First-principles data

When the (010) surface of Ti2Ta4Nb [P-1] (6.1 Å film) is calculated with PBEsol, the specific surface energy is 2.59 J/m^2.
We ran r2SCAN+D4 on a neutral Li interstitial in Cd2HgZn3S6 [P3m1] (36-atom cell, from the pure elements) (remark: doubtful) and found that its formation enthalpy is 0.02 eV.
We ran HSE03 on V3CrMn [C2/c] and found that its electronic density of states near the Fermi level (within about 0.4 eV) is 0.592 states/eV per atom.
We ran r2SCAN+D3(BJ)-ATM on a (001) slab of tetragonal vanadium niobium oxide VNbO4 [I41/a, #88] (12.6 Å film) and found that its ionization potential (IP) is 4.95 eV.
When a Ni-for-Pt substitution in cubic Laves phase LaPt2 (1 in 16) is calculated with PBEsol, the substitutional energy is 0.94 eV.
When a (110) slab of triclinic calcium niobium oxide CaNbO4 [P-1, #2] (7.5 Å film) is calculated with HSE06, the ionization potential (IP) is 6.95 eV.
We ran LDA on tetragonal intermetallic Ba2Zn4AlSn3 [P-4m2, #115] and found that its theoretical bandgap is 0.00 eV.
When a (010) slab of orthorhombic intermetallic Y6PdCu5 [Cmmm, #65] (7.3 Å film) is calculated with PET-OMAD-S (machine-learned potential), the specific surface energy is 1.07 J/m^2.